Simulation summary

Crystal; System; Method; Remark; Result
hydroxylated α-Al2O3(0001) (15.3 bridging OH/nm²); "band of the bend of OH bonded to two Al (the highest in wavenumber of 3 such; 6 modes per cell) at the reacting site before the step O-H* + HfCl4 → O-HfCl3* + HCl, computational cell 1.4 nm² in area"; GGA-PBEsol; not checked against measurements; infrared intensity per cell for polarization perpendicular to the surface 51 km/mol
α-cristobalite SiO2(101) with 4.9 single silanols per nm²; band of the bend of OH bonded to Ru and Si (one mode per cell) at the reacting site after the step O-H* + RuCp2 → O-Ru(C5H5)* + CpH, 1.6 nm² cell; GGA-PBEsol; "not checked against measurements; the product may have lower forms; rough, from few k-points"; IR intensity per cell summed over both in-plane directions 380 km/mol
hydroxylated wz-ZnO(0001) with 5.6 OH per nm² in bridging positions; "band of the bend of OH bonded to three Zn (the higher in wavenumber of 2 such; 2 modes per cell) at the reacting site before the step O-H* + SiMe3(NMe2) → O-SiMe3* + HNMe2, computational cell 1.1 nm² in area"; GGA-PBEsol; "not checked against measurements; the slab has an unscreened polarization field; rough, from few k-points"; IR intensity per cell summed over both in-plane directions 110 km/mol
NH2/H-terminated AlN(10-10) (one NH2 on each surface Al, one H on each surface N); "band of the skeletal bend at CH2 bonded to C and N (mixed with the antisymmetric Hf-N stretch of N bonded to two C and Hf; skeletal bend at N bonded to two C and Hf; one mode per cell) at the reacting site after the step N-H* + Hf(NEtMe)4 → N-Hf(NEtMe)3* + HNEtMe, computational cell 0.9 nm² in area"; GGA-PBEsol; "not checked against measurements; the product may have lower forms; rough, from few k-points"; IR intensity per cell summed over both in-plane directions 30 km/mol
Si(110) surface with all other sites capped by H; band of the Si-H stretch of SiH3 bonded to Si (one mode per cell) at the reacting site after the step SiH3Cl(g) → SiH3* + Cl* (at two bonded surface atoms (bare Si and bare Si)), computational cell 1.3 nm² in area; GGA-PBEsol; "not checked against measurements; the product may have lower forms"; infrared intensity per cell for polarization perpendicular to the surface 0.1 km/mol
hydroxylated monoclinic HfO2(-111), with 2.3 terminal OH and 2.3 bridging OH per nm²; "band of the bend of OH bonded to two Hf (the lower in wavenumber of 2 such; one mode per cell) at the reacting site before the step O-H* + ZnEt2 → O-ZnEt* + C2H6, 1.3 nm² cell"; r2SCAN+rVV10; not checked against measurements; infrared intensity per cell for polarization perpendicular to the surface 34 km/mol
β-Si3N4(0001) with 6.0 NH2/nm² and 6.0 NH/nm²; "band of the Si-N stretch of NH2 bonded to Si (mixed with the motion of the slab's own bonds; one mode per cell) at the reacting site before the step N-H* + SiMe3Cl → N-SiMe3* + HCl, computational cell 1.5 nm² in area"; rev-vdW-DF2; not checked against measurements; infrared intensity per cell for polarization perpendicular to the surface 20 km/mol
Ge(100)-(2×1), with one H on each dimer atom; band of the Ge-H stretch of GeH bonded to three Ge (2 modes per cell) at the reacting site after the step Ge-H* + MoO2Cl2 → Ge-MoO2Cl* + HCl, 1.3 nm² cell; rev-vdW-DF2; "not checked against measurements; the product may have lower forms"; infrared intensity per cell for polarization perpendicular to the surface 20 km/mol
hydroxylated MgO(111), with 13.1 bridging OH per nm²; band of the O-H stretch of OH bonded to three Mg (6 modes per cell) at the reacting site before the step O-H* + MoO2Cl2 → O-MoO2Cl* + HCl, computational cell 0.9 nm² in area; r2SCAN+rVV10; not checked against measurements; infrared intensity per cell for polarization perpendicular to the surface 14 km/mol
OH/H-terminated GaN(10-10) (one OH on each surface Ga, one H on each surface N); "band of the bend of NH bonded to three Ga (the higher in wavenumber of 2 such; 10 modes per cell), computational cell 1.0 nm² in area"; rev-vdW-DF2; not checked against measurements; infrared intensity per cell for polarization perpendicular to the surface 20 km/mol
diamond(111) with 1 ML of H (one on each surface C atom); "band of the rock of CH3 bonded to Si (the lower in wavenumber of 2 such; 2 modes per cell) at the reacting site after the step C-H* + SiMe3(NMe2) → C-SiMe3* + HNMe2, computational cell 0.9 nm² in area"; GGA-PBEsol; "not checked against measurements; the product may have lower forms; rough, from few k-points"; IR intensity per cell summed over both in-plane directions 120 km/mol
bare Cu(111); "band of the twist of CH2 bonded to C and S (mixed with the rock of CH3 bonded to C; the lower in wavenumber of 2 such; one mode per cell) at the reacting site after the step EtSH → SEt* + H* (EtSH dissociates at a bond to H), 0.9 nm² cell"; rev-vdW-DF2; "not checked against measurements; the product may have lower forms"; infrared intensity per cell for polarization perpendicular to the surface 0.0 km/mol